DFT results

Q: What does DFT (r2SCAN) give for AgCu4Hf in F-43m, cubic?
A: The N(EF) with SOC is 0.58 per eV per atom.

Task: estimate the DFT (r2SCAN) result for ordered Fe7Ga0.5Al0.5 in Cmmm, orthorhombic.
Answer: average QTAIM charge of Fe -0.09 e, average QTAIM charge of Ga -0.15 e and average QTAIM charge of Al 1.37 e

Task: estimate the DFT (r2SCAN) result for SnIrLa4 in P21/m, monoclinic.
Answer: ΔEf -0.68 eV per atom

Task: estimate the DFT (r2SCAN) result for Ir3Co3Nb2 in Pm, monoclinic.
Answer: C11 424 GPa, C12 135 GPa, C13 182 GPa, C22 463 GPa, C23 133 GPa and C33 434 GPa

Task: estimate the DFT (r2SCAN) result for Sn3PdMg in C2/m, monoclinic.
Answer: reflectance at 450 nm 68 %, reflectance at 550 nm 70 %, reflectance at 633 nm 69 % and reflectance at 650 nm 68 %

Task: estimate the DFT (r2SCAN) result for Al2GaSc2 in Amm2, orthorhombic.
Answer: shear modulus G 63.7 GPa, elastic modulus 154 GPa, Poisson coefficient 0.21, crystal density 3.86 g/cm3, bulk modulus 86.8 GPa and universal elastic anisotropy index 0.40

Task: estimate the DFT (r2SCAN) result for Bi2FeSc6 in P-62m, hexagonal.
Answer: minimum scandium–iron bond distance d_min 2.69 angstrom and minimum scandium–bismuth bond distance d_min 3.05 angstrom

Task: estimate the hybrid DFT (HSE06) result for GaMgYS4 in Imma, orthorhombic.
Answer: calculated band-gap energy 1.39 eV

Task: estimate the hybrid DFT (HSE06) result for RuSrO3 in R-3c, rhombohedral.
Answer: calculated bandgap Eg for a single spin orientation 2.04 eV

Q: What does r2SCAN+rVV10 give for Na3Ba2US6 in C2/m?
A: The ΔEf is -1.84 eV per atom.

Q: What does DFT (r2SCAN) give for Ru2NbHf in P4/mmm, tetragonal?
A: The average QTAIM charge of Hf is 1.56 e, the average QTAIM charge of Nb is 1.11 e and the average QTAIM charge of Ru is -1.34 e.

Q: What does DFT (r2SCAN) give for Nb2Ta in I4/mmm, tetragonal?
A: The electronic density of states at the Fermi level N(EF) is 1.31 per eV per atom.